DFT results

At the r2SCAN+U level, Nb<sub>2</sub>O<sub>5</sub>Ti in No. 2 shows an atomic volume of 12.5 Å3/atom. According to r2SCAN+rVV10, Se<sub>5</sub>V<sub>3</sub> in No. 2 has a largest atomic magnetic moment of 1.87 μ_B, a magnetic polarization J of 0.36 T, a magnitude of the spin polarisation P at the Fermi energy of 97 % and a min(E<sub>non</sub>-FM) − E<sub>FM</sub> of 18 meV per magnetic atom. At the r2SCAN level, a (10-10) slab of CoFe<sub>6</sub>IrPt in No. 164 shows a work function of 4.32 eV. According to r2SCAN, ScZr5O9Se2F in Pmm2 has a ΔE<sub>f</sub> of -3.37 eV/atom. At the r2SCAN level, Al<sub>3</sub>NbO<sub>6</sub> in No. 14 shows an atomic volume of 9.8 Å3/atom. At the r2SCAN level, MoSb<sub>4</sub>Th<sub>4</sub>Zr<sub>3</sub> in No. 12 shows a modulus of elasticity in shear of 40 GPa and a modulus of elasticity of 106 GPa. At the r2SCAN level, ferroselite (FeSe<sub>2</sub>) shows a modulus of elasticity in shear of 102 GPa and a modulus of elasticity of 240 GPa. According to r2SCAN+rVV10, GeTaWS7 in Pm has an atomic volume of 20.8 Å3/atom. At the r2SCAN+U level, Mn2TiO5 in Cc shows a magnetic moment per atom of 1.00 μB/atom. According to r2SCAN, a (107) slab of Al<sub>2</sub>GaNi<sub>4</sub> in No. 139 (NM calculation) has a work function of 4.86 eV. At the PBEsol level, CFe<sub>2</sub>MnV<sub>3</sub> in No. 227 shows a density of 7.36 g/cm3, an E<sub>compound</sub> − E<sub>competing</sub> phases of 28 meV atom⁻¹ and an electronic density of states at the Fermi level N(E<sub>F</sub>) of 0.84 per eV per atom. At the r2SCAN+rVV10 level, Cu<sub>2</sub>HgRuSe<sub>4</sub> in No. 4 shows a density of 7.98 g/cm3, an E<sub>compound</sub> − E<sub>competing</sub> phases of 56 meV atom⁻¹, an E<sub>coh</sub> per atom of 3.58 eV/atom and an electronic density of states at the Fermi level N(E<sub>F</sub>) of 0.08 per eV per atom. At the r2SCAN level, Li4Fe3CoAs4 in Pban shows a magnetic moment per atom of 0.00 μB/atom. At the r2SCAN+rVV10 level, Cu<sub>2</sub>S<sub>2</sub>V in No. 12 shows a density of 5.52 g/cm3, an E<sub>compound</sub> − E<sub>competing</sub> phases of 84 meV atom⁻¹, an E<sub>coh</sub> per atom of 4.53 eV/atom and an electronic density of states at the Fermi level N(E<sub>F</sub>) of 0.33 per eV per atom. At the r2SCAN+rVV10 level, SiCO4 in P2/c shows a calculated band gap E<sub>g</sub> of 6.08 eV. At the r2SCAN+rVV10 level, OTa in No. 221 shows a magnetic moment per atom of 0.00 μB/atom.